First-principles data

A neutral Pt monovacancy (V_Pt) in La₃Pt₂NiIn₃ (space group P31m, no. 157) (27-atom supercell, referenced to the pure elements) was studied in DFT-PBEsol, where its E_form equals 2.26 eV.
Ta₄Co₅ (100) (space group I4/mmm, no. 139) (4.0 Å thick) was studied in WC, where its net magnetization equals 0.69 Bohr magnetons per atom.